DFT results

We ran DFT-LDA on a Cl dopant on a Se site in a sheet of TeSe2 (1 in 24) (remark: doubtful) and found that its work function is 4.90 eV.
When the (10-10) surface plane of rhombohedral Cs5CuAs2 (space group R-3m) (5.3 Å film) is calculated with DFT (r2SCAN), the work function is 1.45 eV.
We ran hybrid DFT (HSE06) on the (11-20) surface plane of rhombohedral Sc2ZrN2 (space group R-3m) (8.0 Å film) and found that its work function is 3.08 eV.
When the (100) surface plane of monoclinic Ir3Zn7 (space group C2/m) (13.3 Å film) is calculated with hybrid DFT (HSE06), the work function is 4.73 eV.
When the (10-11) surface of LaY4 (space group R-3m) (9.2 Å film) is calculated with r²SCAN+SOC, the work function is 3.01 eV.
When the (100) surface plane of orthorhombic InAu2Sb (space group Pmmn) (6.6 Å film) is calculated with DFT (PBEsol), the work function is 4.60 eV.
We ran r²SCAN+D3(BJ) on the (010) surface plane of orthorhombic Zr5In (space group Cmmm) (20.4 Å film) and found that its work function is 3.86 eV.
We ran MVS on the (110) surface plane of tetragonal SrMgLaIn (space group P4mm) (11.1 Å film) and found that its work function is 3.16 eV.
We ran r²SCAN+rVV10 on the (10-10) surface plane of trigonal Ti2C (space group P-3m1) (10.5 Å film) and found that its work function is 2.80 eV.
We ran hybrid DFT (HSE06) on a (100) thin film of TaVMo (about 8 Å thick (on the ordered crystal's own axes)) and found that its work function is 3.79 eV.
We ran mTASK on the (10-10) surface plane of trigonal Sc3NiAu2 (space group P-3m1) (8.0 Å film) and found that its work function is 2.74 eV.
When the (010) surface plane of orthorhombic TiNb3Ga2 (space group Cmmm) (13.0 Å film) is calculated with DFT (PBEsol), the work function is 4.31 eV.
When the (100) surface of La2Ir2Pt2P3 (space group I-4m2) (6.1 Å film) is calculated with hybrid DFT (HSE06), the work function is 4.07 eV.
We ran HISS on a (101) film of MgZr2Au3 (about 12 Å thick ({301} on the underlying tetragonal axes), with Cu for the outermost Au) and found that its work function is 3.85 eV.
We ran hybrid DFT (HSE06) on the (100) surface plane of tetragonal Ni6SnSe2 (space group I4mm) (5.5 Å film) and found that its work function is 4.68 eV.
We ran MVS on the (101) surface plane of tetragonal V8Mo (space group I4/mmm) (11.3 Å film) and found that its work function is 3.94 eV.
When the (100) surface plane of tetragonal Zr4RhGe (space group I422) (9.8 Å film) is calculated with HISS+SOC, the work function is 3.07 eV.
We ran DFT (r2SCAN) on the (001) surface plane of orthorhombic ZnTe (space group Pmmn) (8.6 Å film) and found that its work function is 5.06 eV. When ZnTe (cubic, F-43m) is measured, the work function is 5.43 eV (300 K).
When the (110) surface plane of tetragonal VP (space group I4_1md) (13.3 Å film) is calculated with r²SCAN+rVV10, the work function is 4.26 eV.
We ran DFT (PBEsol) on the (110) surface plane of monoclinic Y3CoTe (space group P2_1/m) (6.9 Å film) and found that its work function is 3.20 eV.
When the (10-10) surface of Nb3CN2 (space group P-62m) (8.9 Å film) is calculated with N12, the work function is 3.58 eV.
When the (100) surface plane of tetragonal YZrBi (space group P4/nmm) (10.8 Å film) is calculated with rev-vdW-DF2, the work function is 3.80 eV.
When the (010) surface plane of monoclinic K2Cd3SnP4 (space group Cm) (6.4 Å film) is calculated with DFT (r2SCAN), the work function is 4.21 eV.
When a (100) thin film of Sc2Pt5Zn (about 8 Å thick (on the ordered crystal's own axes)) is calculated with MVS, the work function is 3.81 eV.
We ran DFT (r2SCAN) on the (010) surface of FeIr5 (space group Cm) (8.1 Å film) and found that its work function is 4.83 eV.
We ran hybrid DFT (HSE06) on a (001) thin film of WNiSi (about 10 Å thick (on the ordered crystal's own axes), with Ti for the outermost W) and found that its work function is 4.13 eV.
We ran DFT (PBEsol) on the (10-10) surface plane of hexagonal SrZn2 (space group P6_3/mmc) (5.0 Å film) and found that its work function is 2.51 eV.
When a (110) thin film of NbRh2Al (about 8 Å thick, with Sn for the outermost Al) is calculated with DFT (PBEsol), the work function is 4.46 eV.
When the (10-10) surface plane of hexagonal La3NiSn (space group P6_3/mmc) (19.2 Å film) is calculated with DFT-LDA, the work function is 3.25 eV.
We ran DFT-LDA on the (001) surface plane of monoclinic Rh4Co (space group C2/m) (16.8 Å film) and found that its work function is 5.04 eV.
When the (10-11) surface plane of rhombohedral Cu7In6 (space group R-3m) (13.3 Å film) is calculated with hybrid DFT (HSE06), the work function is 4.15 eV.
When a (010) film of Co2Pt2NiAl (about 7 Å thick (on the ordered crystal's own axes), with Cu for the outermost Al) is calculated with DFT-LDA, the work function is 5.11 eV.